DFT results

We ran HSE06 on Al-for-Ti substitution in a monoclinic HfO$_2$(001) stack with TiN(111) electrodes on both sides (on a site coordinated to 1 Hf + 3 N + 1 O in the electrode plane adjoining interface 1, at an areal concentration of 6.3×10¹³ cm⁻²) (remark: one site in one model; far spins add noise; a hybrid's energy for a metal is a doubtful reference; not checked against measurements) and found that its E^f with the electron chemical potential at the electrode Fermi level, referred to elemental fcc Al and hcp Ti is 1.34 eV.